Calculated properties

Al2CuAg (P4mm, tetragonal), uniaxial strain ∥ [100]: -3% / PBEsol / mean atomic volume 14.7 Å³/atom